First-principles data

ωB97M-V//ωB97X-D3(BJ) gives the gas-phase ion-pair formation e⁻ + Cr(CO)5(SMe2) → Cr(CO)5⁻ + Me2S⁺ + e⁻ (remark: not checked against measurements) a thermochemical threshold at 0 K of 8.00 eV.
r²SCAN+rVV10 gives a free-standing (101) film of 8 cation layers cut from polar orthorhombic (Pca21) HfO2 (polar axis c, with 3 × (O added as a peroxide) on each face per 36 Å² cell) (remark: not checked against measurements; the k-mesh can miss a band edge) an electron affinity (EA) based on the bulk conduction band edge, on the face with positive polarisation charge of 2.28 eV.
binary-encounter-Bethe (BEB) theory on G0W0 levels//ωB97X-D3(BJ) predicts that gaseous B(vinyl)3 (name: trivinylborane) (remark: not checked against measurements) has a total EI cross section (70 eV) of 17.9 Å², a total EI cross section (100 eV) of 17.2 Å², a total EI cross section (200 eV) of 13.4 Å², a total EI cross section (500 eV) of 7.75 Å² and a total EI cross section (1000 eV) of 4.67 Å².
HISS + one-dimensional multiphonon theory with HSE06 coupling predicts that Zn on Ti's site in anatase TiO2 (space group I41/amd) (net spin 1 μB at charge -1 and 0 μB at charge -2) (remark: one charge is never the lowest (negative U); other routes probably dominate; such values missed their lab check badly, and real capture can be far faster) has a direct multiphonon electron capture cross-section at 300 K, charge state -1 of 2.8e-21 cm².
LAK on r²SCAN geometries gives an O atom (bonded to 1 Ga and 2 Zn; 3.28 Å from the defect) at an O vacancy holding one H (charge +1; as H on metal; the missing O was bonded to 3 Ga and 1 Zn; nearest metals Ga at 1.7 Å, Ga at 2.1 Å, Ga at 2.3 Å, Zn at 2.8 Å and Ga at 3.5 Å) in amorphous oxide of Ga and Zn in the atomic ratio 5:1 (remark: such values missed their lab check; a learned potential made the glass) a C_Q(¹⁷O) of 4.49 MHz.
PBE0-D3(BJ)//ωB97X-D3(BJ) gives the gas-phase dissociative electron attachment e⁻ + Cu(acac)(PMe3) → Cu(acac)⁻ + PMe3 (acac: acetylacetonato) (remark: not checked against measurements) a thermochemical threshold at 0 K of 1.46 eV.
LAK on r²SCAN geometries predicts that an O atom (bonded to 2 Ga and 2 Zn; 2.92 Å from the defect) at interstitial H (charge -1; as a hydroxyl; nearest metals Ga at 2.4 Å, Ga at 2.6 Å, Zn at 2.6 Å, Zn at 2.8 Å and Zn at 3.0 Å) in amorphous oxide of Ga and Zn in the atomic ratio 1:2 (remark: such values missed their lab check; a learned potential made the glass; metals trap two of the electrons, and in HSE06 such forms are almost never as stable as charge +1) has a C_Q(¹⁷O) of 3.23 MHz.
RPBE//rev-vdW-DF2 gives the deposition of MoSi2(s) from Mo(CO)6(g) and 8 SiHCl3(g), releasing 6 SiCl4(g), 6 CO(g) and 4 H2(g) (remark: this method missed its lab check, putting depositions too far uphill) a ΔEel for the reaction of 3.77 eV, a reaction free energy ΔG(T = 200 °C, pi = 1 bar for each gas) of -0.50 eV, a reaction free energy ΔG(T = 300 °C, pi = 1 bar for each gas) of -1.29 eV and a reaction free energy ΔG(T = 400 °C, pi = 1 bar for each gas) of -2.08 eV.
r²SCAN ΔSCF on r²SCAN+rVV10 geometries gives a Br atom (bonded to Ti, and to 2 Ru of the surface; Br-Ti 2.86 Å, Br-surface Ru 2.61 to 2.62 Å) of intact adsorbed TiBr4 on 0.25 ML O(hcp)/Ru(0001)-(2×2) (adsorbed at an areal density of 0.99/nm²) (remark: its lab check passed, but had no case like this; partly dissociated, with a bond stretched by over 18%; at best metastable, as a reacted form is lower; a bond of the surface opens) a Br 3d5/2 binding energy (referenced to the Fermi level, calibrated to one measured line) of 68.95 eV.
RPBE on r²SCAN+rVV10 geometries gives a shorted capacitor of polar (Pca21) Hf0.5Zr0.5O2 (001) on Ti-ended TiN(111) and under Au(111) (8 cation planes thick, ordered alloy, rock-salt TiN and fcc Au strained to fit the film, abrupt single-domain model, polarization counted from cubic fluorite) (remark: not checked against measurements; an electrode reconstructed; such voltages were far off in lab checks, mostly with the wrong sign) a built-in bias Vbi (TE minus BE electron barrier, D = 0) of 1.90 V.
r2SCAN meta-GGA gives an O atom (bonded to 1 In and 2 Ga; 2.94 Å from the defect) at an O vacancy holding one H (charge +1; as H on metal; the missing O was bonded to 1 In and 2 Ga; nearest metals Ga at 1.9 Å, In at 2.3 Å, Ga at 2.8 Å, In at 3.5 Å and In at 3.6 Å) in amorphous oxide of In and Ga in the atomic ratio 1:1 (remark: not checked against measurements; a learned potential made the glass; without the cell's charged background, about 0.2 eV higher per unit of positive charge; with the core hole its sign may differ) a ΔEB(O 1s, initial state) with respect to the pristine-film O average of 0.09 eV and a ΔEB(O 1s, initial state) with respect to the same site in the defect-free cell of -0.21 eV.
r²SCAN+rVV10 with HSE06 band edges + a hydrogenic model with r²SCAN's band mass predicts that the K_i defect in 2H-MoTe2 (at the chemical-potential limit giving the lowest formation energy, Δμ(K) = -1.86 eV (elemental reference)) (remark: a lower state may be missing; not converged with the cell's size; not checked against measurements) has a defect formation energy at the valence band maximum (q = 0) of 3.26 eV.
RPBE ΔSCF on r²SCAN+rVV10 geometries predicts that a surface Ta atom (bonded to 5 N, and to C of the adsorbate; 0.6 Å below the adsorbate-free surface's top heavy atom) beside intact adsorbed AlMe2Cl on clean (100) facet of the cubic polymorph of TaN (distorted structure) (adsorbed at an areal density of 0.65/nm²) (remark: its lab check passed, but had no case like this; the thin slab distorts; the surface is metastable, as it has a lower form; the slab is probably too thin, so it may be 0.4 eV off; its calibration, in a metal, may not carry over) has a Ta 4f7/2 binding energy (referenced to the Fermi level, calibrated to one measured line) of 23.74 eV.
r²SCAN on HSE06 geometries predicts that the As_Ga–V_Ga complex in GaAs (charge -2, spin 1/2, about Cs symmetry, nucleus: As with 2 Ga at 2.47 Å and 1 As at 2.50 Å, 4.36 Å from the atom with the most spin) (remark: the isotropic part lacks core polarization; in a test radical the isotropic part was over 25% off the all-electron value) has an A_iso(⁷⁵As) of -43.4 MHz and a ⁷⁵As anisotropic hyperfine constant b (A∥ = a + 2b) of 43.2 MHz.
rev-vdW-DF2 predicts that the sublimation of 2 BiBr3(s) to Bi2Br6(g) (layer structure, SG C2/m, 2 f.u./primitive cell) (remark: this method missed its lab check on differences between like compounds; probably too high, as the crystal has no thermal expansion or disorder) has a sublimation entropy ΔS_sub at 298 K and 1 bar of 236 J/(mol K).
TASK on r²SCAN geometries gives GaAlAs2 in the P-4m2 structure with 12.5% C occupancy of the Al sublattice (1.4×10²¹ cm⁻³) (ordered-alloy model without spin-orbit coupling, periodic arrangement of neutral dopant atoms, undoped bulk r2SCAN cell dimensions) (remark: not checked against measurements) a theoretical mean energy of the minority-spin in-gap impurity band above the valence band maximum of 1.63 eV, a theoretical offset from the valence band maximum to the lower edge of the minority-spin in-gap dopant band of 1.18 eV, a theoretical upper limit of the minority-spin band of impurity gap states above the valence-band maximum (VBM) of 1.79 eV, an occupation of the minority-spin impurity band in the band gap of 13 %, a dopant (C) contribution to the spin-minority defect band in the gap of 22 % and a degree of localisation of the minority-spin in-gap impurity band on the atoms neighbouring C of 39 %.
CCSD(T)//ωB97X-D3(BJ) predicts that the exchange reaction AlHCl2(g) + SiH4(g) → AlH2Cl(g) + SiH3Cl(g) (remark: not checked against measurements) has a 298 K reaction enthalpy of 73.0 kJ mol⁻¹.
r²SCAN+rVV10//rev-vdW-DF2 gives the reaction AlH3(N(CH3)3)* → AlH3* + N(CH3)3* on Mo(110) precovered with 2.3 acac per nm² (1.75 nm² cell, acac: acetylacetonate) (remark: the same calculation in rev-vdW-DF2 missed its lab check on clean surfaces' barriers; it may split as it lands; the layer has a lower arrangement that the search missed; only an estimate, as no saddle converged) an Ea from the adsorbed reactant of 1.57 eV.
HSE06 on r²SCAN+rVV10 geometries predicts that Zr-doped wurtzite AlN with Zr on 6.25% of cation sites and charge-compensating vacancies on 2.08% of cation sites ((0001) thin film, in-plane biaxial strain +2%, one Al44Zr3N48 quasirandom supercell, homogeneous ferroelectric switching along the path through the planar h-BN-like configuration) (remark: not checked against measurements) has a ΔEsw (switching barrier) of 198.3 meV per formula unit.
HSE06 on r²SCAN geometries predicts that 3C-SiC (F-43m) with Se on 3.12% of the Si sites (1.5×10²¹ cm⁻³) (periodic array of neutral dopants, at the undoped r2SCAN lattice, site symmetry -43m, no spin-orbit coupling) (remark: this method missed its lab check; another form is close in energy, and other methods may prefer it) has a theoretical Eg(charged) − Eg(neutral) for the undoped host with as many extra electrons in jellium of -0.103 eV, an optical effective mass m*_opt of the dopant-free host with as many extra electrons and a uniform neutralizing background of 0.393 m_e and a Drude plasma frequency of the pristine host with the same electron concentration and a uniform compensating background of 3.25 eV.
r²SCAN on HSE06 geometries gives the C_O–Ca_Al complex in alpha-Al2O3 (charge -1, spin 1, about C1 symmetry, nucleus: Ca with 5 O at 2.07 to 2.34 Å and 1 C at 2.34 Å, part of the defect, 2.34 Å from the atom with the most spin) a ⁴³Ca quadrupolar coupling constant CQ of -4.82 MHz and a Voronoi spin population of the atom of 0.059 electrons.
RPBE//rev-vdW-DF2 predicts that the reaction Rh(C2H4)(Cp)* → Rh(Cp)* + C2H4* on Rh(100) (remark: a bond is so stretched that an adsorbate may be little more than its pieces; a pose with a barely broken bond is lower; the barrier may be far too high, as the path may not begin at the reactant's lowest pose) has an Ea from the adsorbed reactant of 0.61 eV.
r2SCAN meta-GGA gives the Ca_Al–V_N complex in AlN (lowest formation energy configuration for each q) (remark: not checked against measurements) an Ω_rel at q = 0 of 8.8 Å^3, a rate of change of formation energy with (001) in-plane biaxial tensile strain at charge 0 of -224 meV/%, a dE_f/dε for uniaxial stress ∥ [100] (ε > 0 in tension, q = 0, min. over orientations) of -95 meV/% and a highest slope of formation energy vs. tensile strain among defect orientations, uniaxial stress along [100], charge 0 of -49 meV/%.
r²SCAN-D4//ωB97X-D3(BJ) gives the gas-phase dissociative electron attachment e⁻ + Ni(OH)(hfac) → Ni(OH)⁻ + hfac (hfac: hexafluoroacetylacetonato) (remark: not checked against measurements; a ground state's spin is unsure) a thermochemical threshold at 0 K of 3.44 eV.